The etch step (*C)3Si• + NF3(g) → (*C)3SiF + NF2(g) (the dangling bond taking F from NF3) on 4H-SiC(0001) surface with each topmost Si atom terminated by one H atom (0.98 nm² cell) was studied in transition-state theory on HSE06-D3(BJ)//r2SCAN+rVV10 with a ωB97M-V cluster correction (remark: r2SCAN+rVV10 missed its lab check on barriers; on the hexagonally stacked one of this polytype's two terraces; semilocal DFT tends to lower or remove radicals' barriers), where its log10 reaction rate (s⁻¹ per free site, from gas, 1 Torr, 25 °C) equals -0.6, its log10 reaction rate (s⁻¹ per free site, from gas, 1 Torr, 250 °C) equals 0.9, its log10 reaction rate (s⁻¹ per free site, from gas, 1 Torr, 600 °C) equals 1.9 and its log10 of the rate constant in s⁻¹ for reaction from the adsorbed state at 25 °C equals 8.1.
The etch step (*Ge)GeBr3 + H2O(g) → *GeH + GeBr3(OH)(g) (H2O breaking the last Ge-Ge back bond) on Ge(111) surface with each topmost Ge atom bonded to one H atom (1.25 nm² cell) was studied in transition-state theory on rev-vdW-DF2//r2SCAN+rVV10 (remark: r2SCAN+rVV10 missed its lab check on barriers; a barrierless path may exist; a lower path may exist), where its log10 reaction rate (s⁻¹ per free site, from gas, 1 Torr, 25 °C) equals -28.0, its log10 reaction rate (s⁻¹ per free site, from gas, 1 Torr, 250 °C) equals -15.0, its log10 reaction rate (s⁻¹ per free site, from gas, 1 Torr, 600 °C) equals -7.9, its log10 of the rate constant in s⁻¹ for reaction from the adsorbed state at 25 °C equals -22.9 and its log10 of the rate constant in s⁻¹ for reaction from the adsorbed state at 250 °C equals -8.5.
The reaction MeOH → OMe* + H* (dissociative adsorption) on bare monoclinic WO3(001) (1.08 nm² cell) was studied in transition-state theory on ωB97M-V//r2SCAN+rVV10 (remark: r2SCAN+rVV10 missed its lab check on barriers; the saddle may be that of another motion), where its base-10 logarithm of the per-site rate (s⁻¹, per free site) of barrier crossing from the gas at 1 Torr and 300 °C equals 0.9, its base-10 logarithm of the per-site rate (s⁻¹, per free site) of barrier crossing from the gas at 1 Torr and 400 °C equals 0.9, its log10 of the rate constant in s⁻¹ from the adsorbed state at 100 °C equals -3.8, its log10 of the rate constant in s⁻¹ from the adsorbed state at 200 °C equals -0.3, its log10 of the rate constant in s⁻¹ from the adsorbed state at 300 °C equals 2.0 and its log10 of the rate constant in s⁻¹ from the adsorbed state at 400 °C equals 3.6.
The etch step (*Si)(*SiH)2Si• + CH3F(g) → (*Si)(*SiH)2SiF + CH3(g) (the dangling bond taking F from CH3F) on Si(110), with one H on each top Si atom (1.25 nm² cell) was studied in transition-state theory on HSE06-D3(BJ)//r2SCAN+rVV10 (remark: this method missed its lab check on barriers; semilocal DFT tends to lower or remove radicals' barriers), where its log10 reaction rate (s⁻¹ per free site, from gas, 1 Torr, 25 °C) equals -10.0, its log10 reaction rate (s⁻¹ per free site, from gas, 1 Torr, 250 °C) equals -4.0, its log10 reaction rate (s⁻¹ per free site, from gas, 1 Torr, 600 °C) equals -0.5, its log10 of the rate constant in s⁻¹ for reaction from the adsorbed state at 25 °C equals -3.0 and its log10 of the rate constant in s⁻¹ for reaction from the adsorbed state at 250 °C equals 3.8.
The reaction O-InEt2* + NH3 → O-InEt(NH2)* + C2H6 (co-reactant's ligand exchange; following O-H* + InEt3 → O-InEt2* + C2H6; the grafted In is bonded to one O and one OH of the surface) on α-cristobalite SiO2(101) slab with 4.9 single Si–OH groups per square nanometer of surface (1.63 nm² cell) was studied in transition-state theory on RPBE//r2SCAN+rVV10 (remark: r2SCAN+rVV10 missed its lab check on barriers; a lower path may exist), where its log10 reaction rate (s⁻¹ per free site, from the gas, 1 Torr, 100 °C) equals -7.4, its log10 reaction rate (s⁻¹ per free site, from the gas, 1 Torr, 200 °C) equals -5.3, its log10 reaction rate (s⁻¹ per free site, from the gas, 1 Torr, 300 °C) equals -3.9, its log10 reaction rate (s⁻¹ per free site, from the gas, 1 Torr, 400 °C) equals -2.8, its log10 of the rate constant (s⁻¹) for reaction from the adsorbed state at 100 °C equals -4.3 and its log10 of the rate constant (s⁻¹) for reaction from the adsorbed state at 200 °C equals -0.6.
Within transition-state theory on rev-vdW-DF2//r2SCAN+rVV10, the reaction NH3(g) + C2H5* → NH2* + C2H6(g) (exchange with a surface group; the molecule's H atom bonds to the surface group's C atom, and the rest of the molecule stays on the surface) at a surface Al atom on otherwise clean AlN(11-20) surface (a neighbouring N bears H, 1.07 nm² cell) (remark: not checked against measurements) is found to have a log10 reaction rate (s⁻¹ per free site, from the gas, 1 Torr, 1100 °C) of 4.0, a log10 reaction rate (s⁻¹ per free site, from the gas, 1 Torr, 1350 °C) of 3.9, a log10 reaction rate (s⁻¹ per free site, from the gas, 1 Torr, 1600 °C) of 3.8, a log10 of the rate constant (s⁻¹) for reaction from the adsorbed state at 1100 °C of 8.9, a log10 of the rate constant (s⁻¹) for reaction from the adsorbed state at 1350 °C of 9.6 and a log10 of the rate constant (s⁻¹) for reaction from the adsorbed state at 1600 °C of 10.1.
The reaction AsH3(g) + CH3* → AsH2* + CH4(g) (exchange with a surface group; the molecule's H atom bonds to the surface group's C atom, and the rest of the molecule stays on the surface) at a surface In atom on otherwise clean A-face InP(111) in the 2×2 reconstruction (a neighbouring P bears H, 1.80 nm² cell) was studied in transition-state theory on RPBE//r2SCAN+rVV10 (remark: not checked against measurements), where its base-10 logarithm of the per-site rate (s⁻¹, per free site) of barrier crossing from the gas at 1 Torr and 400 °C equals -5.4, its base-10 logarithm of the per-site rate (s⁻¹, per free site) of barrier crossing from the gas at 1 Torr and 550 °C equals -4.0 and its base-10 logarithm of the per-site rate (s⁻¹, per free site) of barrier crossing from the gas at 1 Torr and 700 °C equals -3.1.
Within transition-state theory on r2SCAN+rVV10, the etch step CF4(g) → CF3 (on 1 Ru) + F (on 1 Ru), where the CF3 is held only through its F, with no bond from its C to the surface (CF4 breaking its C-F bond) on clean RuO2(110) slab (1.18 nm² cell) (remark: not checked against measurements; r2SCAN+rVV10's magnetism here may be an artefact) is found to have a log10 of the rate per empty site in s⁻¹ for gas-phase reactant at 1 Torr crossing the barrier at 25 °C of -15.3, a log10 of the rate per empty site in s⁻¹ for gas-phase reactant at 1 Torr crossing the barrier at 250 °C of -7.6, a log10 of the rate per empty site in s⁻¹ for gas-phase reactant at 1 Torr crossing the barrier at 600 °C of -3.3, a log10 of the rate constant (s⁻¹) from the adsorbed state at 25 °C of -12.8, a log10 of the rate constant (s⁻¹) from the adsorbed state at 250 °C of -1.8 and a log10 of the rate constant (s⁻¹) from the adsorbed state at 600 °C of 4.1.
The reaction Zn(CH3)2(g) → ZnCH3* + CH3* (dissociative adsorption; ZnCH3 goes to the As atom and CH3 to the In atom) at two bonded surface atoms (bare In and bare As) on adsorbate-free InAs(110) (1.57 nm² cell) was studied in transition-state theory on r2SCAN+rVV10 (remark: this method missed its lab check on barriers), where its base-10 logarithm of the per-site rate (s⁻¹, per free site) of barrier crossing from the gas at 1 Torr and 400 °C equals 4.3, its base-10 logarithm of the per-site rate (s⁻¹, per free site) of barrier crossing from the gas at 1 Torr and 550 °C equals 3.9, its base-10 logarithm of the per-site rate (s⁻¹, per free site) of barrier crossing from the gas at 1 Torr and 700 °C equals 3.7, its log10 of the rate constant in s⁻¹ from the adsorbed state at 400 °C equals 9.4, its log10 of the rate constant in s⁻¹ from the adsorbed state at 550 °C equals 10.0 and its log10 of the rate constant in s⁻¹ from the adsorbed state at 700 °C equals 10.4.
Within transition-state theory on ωB97M-V//r2SCAN+rVV10, the reaction H(g) + SiH2Cl* → SiH2* + HCl(g) (abstraction by a radical) at a surface C atom on otherwise H-covered diamond(001)-2×1 (a neighbouring C bears H, 1.01 nm² cell) (remark: r2SCAN+rVV10 missed its lab check on barriers) is found to have a base-10 logarithm of the per-site rate (s⁻¹, per free site) of barrier crossing from the gas at 1 Torr and 700 °C of 1.0, a base-10 logarithm of the per-site rate (s⁻¹, per free site) of barrier crossing from the gas at 1 Torr and 900 °C of 1.8 and a base-10 logarithm of the per-site rate (s⁻¹, per free site) of barrier crossing from the gas at 1 Torr and 1100 °C of 2.4.
Within transition-state theory on HSE06-D3(BJ)//r2SCAN+rVV10, the ligand transfer F* + BCl3 → Cl* + BFCl2, which hands Cl to the added Zr atom (originally bonded to 6 F) on β-phase ZrF4(100) with a single added ZrF4 unit (1.54 nm² cell) (remark: r2SCAN+rVV10 missed its lab check on barriers) is found to have a log10 of the rate per empty site in s⁻¹ for gas-phase reactant at 1 Torr crossing the barrier at 150 °C of 3.4, a log10 of the rate per empty site in s⁻¹ for gas-phase reactant at 1 Torr crossing the barrier at 250 °C of 3.0 and a log10 of the rate per empty site in s⁻¹ for gas-phase reactant at 1 Torr crossing the barrier at 350 °C of 2.7.
The etch step *HfF5 + HF(g) → *HfF5-F + H (on 1 O) (HF splitting its H-F bond) on F-covered amorphous HfO2 (6.7 F atoms/nm²) (at a site where one Hf atom starts bonded to F at 1.89, F at 2.06, F at 2.09, F at 2.15, F at 2.16, O at 1.96 Å, 1.19 nm² cell) was studied in transition-state theory on rev-vdW-DF2//r2SCAN+rVV10 (remark: not checked against measurements; one patch of a glass that a learned potential made; one site of one small amorphous model; the surface is metastable, as it has a lower form), where its log10 of the rate per empty site in s⁻¹ for gas-phase reactant at 1 Torr crossing the barrier at 250 °C equals 4.4, its log10 of the rate per empty site in s⁻¹ for gas-phase reactant at 1 Torr crossing the barrier at 600 °C equals 3.6, its log10 of the rate constant (s⁻¹) from the adsorbed state at 25 °C equals 9.6, its log10 of the rate constant (s⁻¹) from the adsorbed state at 250 °C equals 10.7 and its log10 of the rate constant (s⁻¹) from the adsorbed state at 600 °C equals 11.2.
The reaction AsH3(g) + CH3* → AsH2* + CH4(g) (exchange with a surface group; the molecule's H atom bonds to the surface group's C atom, and the rest of the molecule stays on the surface) at a surface In atom on otherwise clean InSb(110) surface (a neighbouring Sb bears H, 1.80 nm² cell) was studied in transition-state theory on RPBE//r2SCAN+rVV10 (remark: not checked against measurements), where its base-10 logarithm of the per-site rate (s⁻¹, per free site) of barrier crossing from the gas at 1 Torr and 300 °C equals -7.9, its base-10 logarithm of the per-site rate (s⁻¹, per free site) of barrier crossing from the gas at 1 Torr and 400 °C equals -6.5 and its base-10 logarithm of the per-site rate (s⁻¹, per free site) of barrier crossing from the gas at 1 Torr and 500 °C equals -5.4.
The etch step *AsH + HCl(g) → Cl (on 1 Ga) + *AsH-H (HCl splitting its H-Cl bond; once the site has reacted with 1 HCl) on clean (110) facet of GaAs (1.35 nm² cell) was studied in transition-state theory on RPBE//r2SCAN+rVV10 (remark: not checked against measurements; a barrierless path may exist), where its log10 reaction rate (s⁻¹ per free site, from gas, 1 Torr, 250 °C) equals -2.6, its log10 reaction rate (s⁻¹ per free site, from gas, 1 Torr, 600 °C) equals -0.3, its log10 of the rate constant in s⁻¹ for reaction from the adsorbed state at 25 °C equals 0.7 and its log10 of the rate constant in s⁻¹ for reaction from the adsorbed state at 250 °C equals 6.0.
The etch step (*Ge)2(*SiH)Ge• + COF2(g) → (*Ge)2(*SiH)GeF + COF(g) (the dangling bond taking F from COF2) on Si0.5Ge0.5(100)-(2×1), with one H on each dimer atom (1.22 nm² cell) was studied in transition-state theory on RPBE//r2SCAN+rVV10 (remark: r2SCAN+rVV10 missed its lab check on barriers; one random arrangement of the alloy; semilocal DFT tends to lower or remove radicals' barriers), where its log10 reaction rate (s⁻¹ per free site, from gas, 1 Torr, 25 °C) equals -19.9, its log10 reaction rate (s⁻¹ per free site, from gas, 1 Torr, 250 °C) equals -10.2 and its log10 reaction rate (s⁻¹ per free site, from gas, 1 Torr, 600 °C) equals -4.8.
The reaction SiH4(g) → SiH3* + H* (dissociative adsorption; SiH3 goes to the In atom and H to the N atom) at two top atoms that face each other across a trough (bare In and bare N) on clean InN(10-10) (1.61 nm² cell) was studied in transition-state theory on r2SCAN+rVV10 (remark: this method missed its lab check on barriers; a lower path may exist), where its base-10 logarithm of the per-site rate (s⁻¹, per free site) of barrier crossing from the gas at 1 Torr and 400 °C equals 3.4, its base-10 logarithm of the per-site rate (s⁻¹, per free site) of barrier crossing from the gas at 1 Torr and 550 °C equals 3.4, its base-10 logarithm of the per-site rate (s⁻¹, per free site) of barrier crossing from the gas at 1 Torr and 700 °C equals 3.5, its log10 of the rate constant in s⁻¹ from the adsorbed state at 400 °C equals 9.7, its log10 of the rate constant in s⁻¹ from the adsorbed state at 550 °C equals 10.2 and its log10 of the rate constant in s⁻¹ from the adsorbed state at 700 °C equals 10.5.